Calculated properties

[HSEsol] Ga5N2P3 [Imm2], (100) surface, 7.1 Å film: electron affinity χ = 3.7 eV
[HSE] monoclinic Lu2O3(100) surface [C2/m, no. 12], 17.9 Å thick: electron affinity χ = 1.5 eV [lab value: Lu2O3 (Ia-3): electron affinity = 2 eV]
[GGA-PBEsol] Ga2BN3(100) surface [Imm2, no. 44], 5.9 Å thick: electron affinity χ = 3.5 eV
[r2SCAN+rVV10] Lu2Te3(001) surface [Fddd, no. 70], 18.9 Å thick: electron affinity χ = 4.1 eV
[HSE] Li2PtF6(100) surface [P42/mnm, no. 136], 7.0 Å thick: electron affinity χ = 8.4 eV
[GGA-PBEsol] Rb2Si2Se5(010) surface [C2/c, no. 15], 8.0 Å thick: electron affinity χ = 2.6 eV
[OFR2] CaHfO3(0001) surface [R-3, no. 148], 10.1 Å thick: electron affinity χ = 0.6 eV
[LDA] ScInSnF6 [P3, no. 143], two-dimensional structure, 2-layer-thick film (remark: doubtful): electron affinity χ = 5.7 eV
[PBEsol+D3(BJ)] Na2LiPSe4(100) surface [I-4, no. 82], 3.6 Å thick: electron affinity χ = 3.4 eV
[HISS+SOC] SrBeSbH(11-20) surface [P3m1, no. 156], 12.6 Å thick: electron affinity χ = 2.8 eV
[r²SCAN] InGeS3, Te_S center in a sheet, 16.7% Te-doped (remark: doubtful): electron affinity χ = 4.6 eV
[HSE12] GeGaSbSe [P3m1, no. 156], two-dimensional structure, 2-layer-thick film (remark: doubtful): electron affinity χ = 4.0 eV
[r²SCAN] ordered Cs0.5K0.5CdSb(11-20) surface [P-3m1, no. 164], 7.2 Å thick: electron affinity χ = 3.1 eV
[r²SCAN] ordered Cd0.8Hg0.2S0.2Te0.8(11-20) surface [R3m, no. 160], 6.8 Å thick: electron affinity χ = 3.8 eV
[SCAN] LiRhS2(10-10) surface [P-3m1, no. 164], 12.4 Å thick: electron affinity χ = 5.1 eV
[sX-LDA] RbAuSeS2(100) surface [C2/c, no. 15], 12.1 Å thick: electron affinity χ = 3.4 eV
[HSE] orthorhombic LaYO3(001) surface, 5.8 Å thick: electron affinity χ = 1.8 eV
[GGA-PBEsol] Pb2SnSSe2 [Imm2], (010) surface, 12.0 Å film: electron affinity χ = 3.6 eV
[r2SCAN+D3(BJ)] HfSn2Se6 [P-31m, no. 162], two-dimensional structure, 2-layer-thick film: electron affinity χ = 5.7 eV
[r2SCAN+rVV10] LaScO3 [P21/m], (001) surface, 6.4 Å film: electron affinity χ = 1.7 eV
[r2SCAN+D3(BJ)-ATM] CuTa2O6(001) surface [P-1, no. 2], 17.8 Å thick (remark: not the ground state): electron affinity χ = 3.9 eV
[r²SCAN] EuVO4 [I41/a], (001) surface, 5.7 Å film: electron affinity χ = 6.9 eV
[r2SCAN+D3(BJ)] CsK2AsO4(100) surface [I-42m, no. 121], 12.7 Å thick: electron affinity χ = 1.7 eV
[N12-SX] PtSbAs [P213], (001) surface, 6.2 Å film: electron affinity χ = 4.2 eV
[r2SCAN+rVV10] CdBr2 [R-3m, no. 166], two-dimensional structure, 4-layer-thick film: electron affinity χ = 4.0 eV
[HSE] InGa2BAs4(11-20) surface [R3m, no. 160], 9.8 Å thick: electron affinity χ = 4.0 eV
[r²SCAN] Al2O3(010) surface [P21/c, no. 14], 18.0 Å thick: electron affinity χ = 3.7 eV [lab value: Al2O3 (phase not stated): electron affinity = 1 eV]
[HSE] TlHBr2 [I4/mcm], (100) surface, 14.7 Å film: electron affinity χ = 3.0 eV
[r²SCAN] La2LuScO6(11-20) surface [P-6m2, no. 187], 5.6 Å thick: electron affinity χ = 1.4 eV
[r2SCAN+D4] KBiSeTe(11-20) surface [R3m, no. 160], 10.9 Å thick: electron affinity χ = 3.2 eV
[HSE] YScN2(001) surface [I41/amd, no. 141], 9.3 Å thick: electron affinity χ = 2.5 eV
[r²SCAN] Ge-III(100) surface, H-capped slab of thickness 14.8 Å: electron affinity χ = 3.8 eV